With r2SCAN, we obtain for Fe4Co3Ni in I4/mmm, #139 (ε_biax = +2.4% in the (100) plane) a density of states within about 0.2 eV of the Fermi level of 0.790 states/eV per atom, a spin polarisation near the Fermi level of -64.94 %, a largest spin moment on one atom of 3.142 μB, an energy relative to the unstrained cell of 14.17 meV/atom and a mean in-plane stress, positive in tension of 7.902 GPa.
With PBE+D3(BJ), we obtain for Ag3AuCu2Sn2 in Amm2, #38 (ε_biax = -1.5% in the (001) plane) a density of states within about 0.2 eV of the Fermi level of 0.261 states/eV per atom.
With LAK, we obtain for NbTiO4 in P4/mmm, #123 (+1.6% uniaxial deformation along [001]) a density of states within about 0.2 eV of the Fermi level of 0.531 states/eV per atom, a spin polarisation near the Fermi level of 99.93 % and a largest spin moment on one atom of 0.631 μB.
Calculations on SiC in P-6m2 with PBE+D3(BJ) yield a density of states within about 0.2 eV of the Fermi level of 0.286 states/eV per atom, a mean Fermi velocity of 10.79 10⁵ m/s and an energy relative to the wurtzite structure of 1258 meV/atom.
Calculations on gamma-lanthanum with PBEsol yield a density of states within about 0.2 eV of the Fermi level of 2.968 states/eV per atom and a mean Fermi velocity of 2.818 10⁵ m/s.
With PBE, we obtain for RhAl3 in P-6m2, #187 (using the CoAl3 cell parameters) a density of states within about 0.2 eV of the Fermi level of 0.438 states/eV per atom and a mean Fermi velocity of 5.227 10⁵ m/s.
Calculations on Ni3Sn4 in C2/m with PBEsol yield a density of states within about 0.2 eV of the Fermi level of 0.404 states/eV per atom.
Calculations on Ag4PdCuSn2 in Pm, #6 (ε_biax = -1.5% in the (001) plane) with PBEsol yield a density of states within about 0.2 eV of the Fermi level of 0.305 states/eV per atom, an energy relative to the unstrained cell of 3.084 meV/atom and a mean in-plane stress, positive in tension of -1.719 GPa.
With PBE+D3(BJ), we obtain for Sb2AsPF in C2/m, #12 (ε_biax = +1% in the (001) plane) a density of states within about 0.2 eV of the Fermi level of 0.167 states/eV per atom, an energy relative to the unstrained cell of 1.068 meV/atom and a mean in-plane stress, positive in tension of 0.822 GPa.
Calculations on fcc molybdenum with PBE yield a density of states within about 0.2 eV of the Fermi level of 1.318 states/eV per atom and a mean Fermi velocity of 5.251 10⁵ m/s.
Calculations on W2AlC in P63/mmc, #194 (using the V2AlC cell parameters) with WC yield a density of states within about 0.2 eV of the Fermi level of 0.496 states/eV per atom.
Calculations on HfZrN2 in C2/m, #12 ((010) plane strained biaxially by +2.4%, remaining dimensions unchanged) with PBE yield a density of states within about 0.2 eV of the Fermi level of 0.319 states/eV per atom.